First-principles data

formula & space group & system & method & remark & result \\
\hline
Al$_2$Pt$_7$Ca$_3$ & #12 & neutral calcium-site vacancy (20-fold site), 36-atom cell & GGA-PBEsol & - & near-Fermi-level density of states (DOS, window half-width ≈ 0.4 eV) 0.458 states/eV per atom \\
AlNi$_3$YB & #191 & neutral nickel-on-boron antisite, 36-atom cell & HSE06 & - & near-Fermi-level density of states (DOS, window half-width ≈ 0.4 eV) 0.383 states/eV per atom \\
YCo3Ga2 & P6/mmm & neutral Ga interstitial, 36-atom cell & GGA-PBEsol & - & largest displacement of a host atom 2.385 Å \\
CdPdCe & #189 & (10$\bar{1}$0)-oriented surface, 13.1 Å film & GGA-PBEsol & - & surface energy σ 1.34 J/m2 \\
VMgI$_4$ & #10 & 2D slab, 2 layers & r2SCAN+D3(BJ) & - & cleaving energy 0.22 J/m2 \\
ZnPt$_4$Hf$_2$Mg & #166 & (10$\bar{1}$0)-oriented surface, 6.5 Å film & r²SCAN & - & work function φ 3.93 eV \\
delafossite CoPdO$_2$ & - & - & SCAN & - & near-Fermi-level density of states (DOS, window half-width ≈ 0.4 eV) 0.158 states/eV per atom \\
Ti$_2$ZrHfN$_4$ & #123 & - & optB88-vdW & - & near-Fermi-level density of states (DOS, window half-width ≈ 0.4 eV) 0.453 states/eV per atom \\
Y3Te2Se & I4/mmm & (110) surface, 5.9 Å film & r²SCAN & - & avg. NN distance r$_{NN}$ 2.951 Å; geometric slab thickness excluding atomic radii 3.808 Å; shortest interatomic distance 2.871 Å \\
Mo$_8$WNb$_2$ & #12 & (100)-oriented surface, 7.8 Å film & r2SCAN+SOC & - & theoretical E$_g$ 0.00 eV \\
Ti2TaZn6 & P6/mmm & neutral Ti vacancy, 27-atom cell, from the pure elements & r²SCAN & - & defect formation energy 2.15 eV \\
TlBeBr$_3$ & #12 & (001)-oriented surface, 10.8 Å film & LDA & - & theoretical lowest direct band-gap energy E$_{dir}$ 3.711 eV \\
Ca2In2S5 & P-3m1 & sheet, 2 layers & HSE06+D3 & - & cleaving energy 0.21 J/m2 \\
Ni$_4$CaO$_8$ & #166 & selenium dopant on an oxygen site (site 1 of 2), 1 in 16 & r²SCAN & - & theoretical gap between the highest occupied and lowest unoccupied levels 0.052 eV \\
PtMnGe & #187 & (11$\bar{2}$0)-oriented surface, 10.6 Å film & MS-B86bl & - & work function φ 4.54 eV \\
BiAs$_3$S$_6$ & #11 & - & PET-OMAD-S+D3(BJ) (machine-learned potential) & - & frequency of the lowest Γ-point optical mode (negative values denote imaginary frequencies) 38.90 cm^-1 \\
Pt2PdSe6 & P-31m & - & GGA-PBEsol & - & near-Fermi-level density of states (DOS, window half-width ≈ 0.2 eV) 0.289 states/eV per atom \\
HfCo2BGe & I4mm & - & HSE06 & - & mean atomic volume 12.0 A^3/atom \\
TlSe-type In$_{0.5}$Ga$_{0.5}$Te & - & manganese dopant on an indium site, 1 in 8 & GGA-PBEsol & doubtful: the moment doesn't fit the electron count, so bands are partly filled on this k-mesh & net magnetic moment of the simulation cell (spin only) 4.625 Bohr magnetons; largest local spin magnetic moment μ$_{spin}$ 4.542 Bohr magnetons \\
ReZrSe$_4$ & #12 & 2D slab, 2 layers & rVV10 & - & work function φ 5.46 eV \\
Zn$_4$CuHf$_5$ & #123 & (110)-oriented surface, 9.2 Å film & LDA & doubtful: it includes the strain energy of another functional's geometry & surface energy σ 2.37 J/m2 \\
Hg$_4$Cd$_2$Se$_3$Te$_3$ & #8 & neutral tellurium-site vacancy (next to 1 Cd and 3 Hg), 36-atom cell & r²SCAN & - & mean radial displacement of the defect's first coordination shell (positive outward) -0.144 Å; largest displacement of a host atom 1.429 Å \\
SrCaZnAs2 & Cmc21 & (110) surface, 8.2 Å film & vdW-DF3-opt2 & - & electron affinity χ 2.59 eV \\
Rh5Cu & C2/m & (010) surface, 5.6 Å film & BEEF-vdW & doubtful: it includes the strain energy of another functional's geometry & surface energy σ 2.15 J/m2 \\